A Si atom (in SiH2; bonded to 2 H, and to F and Si of the surface) of reacted Si2H6 (split into H4Si (with no bond to the surface) and FH2Si (with F from the slab, on Si)) on 2×1-reconstructed Si(100) slab with both atoms of every dimer singly F-terminated (coverage 0.85 per nm²) was studied in HSE06 ΔSCF on r2SCAN+rVV10 geometries (remark: its lab check passed, but had no case like this; other products may be lower), where its core-level Si 2p3/2 binding energy (from the vacuum level of the adsorbate-free surface, calibrated to one measured line) equals 107.26 eV and its core-level Si 2p3/2 binding-energy shift (relative to the substrate's own line) equals 1.54 eV.
A surface Si atom (bonded to 3 N, and to C of the adsorbate; 0.1 Å below the adsorbate-free surface's top heavy atom) beside the adsorbed product of the step AlMe2(OiPr) → AlMe(OiPr)* + Me* on bare β-Si3N4(0001) (coverage 0.67 per nm²) was studied in r2SCAN ΔSCF on r2SCAN+rVV10 geometries (remark: its lab check passed, but had no case like this; the surface is metastable, as it has a lower form; the product may have lower forms), where its core-level Si 2p3/2 binding energy (from the vacuum level of the adsorbate-free surface, calibrated to one measured line) equals 106.61 eV, its core-level Si 2p3/2 binding-energy shift (relative to the substrate's own line) equals -0.20 eV, its initial-state part of the Si 2p3/2 shift (relative to the substrate's own line) equals -0.28 eV and its final-state (screening) part of the Si 2p3/2 shift (relative to the substrate's own line) equals 0.08 eV.